CaAg<sub>2</sub>Zn in Pnma, #62 was studied in DFT-r2SCAN, where its perceptual lightness L* equals 88, its a* equals -1, its b* (CIELAB color) equals 6 and its colour coordinate C* (CIELAB) equals 6.

Within DFT-r2SCAN, Ti<sub>2</sub>PtCu in P4/mmm, #123 is found to have a perceptual lightness L* of 77, an a* of 3, a b* (CIELAB color) of 5 and a colour coordinate C* (CIELAB) of 5.

AgZnGa in C2/m, #12 was studied in DFT-r2SCAN, where its perceptual lightness L* equals 89, its a* equals 0.00, its b* (CIELAB color) equals 2 and its colour coordinate C* (CIELAB) equals 2.

TiMo3 in P21/m was studied in DFT-r2SCAN, where its perceptual lightness L* equals 82, its a* equals 0.00, its b* (CIELAB color) equals 1 and its colour coordinate C* (CIELAB) equals 1.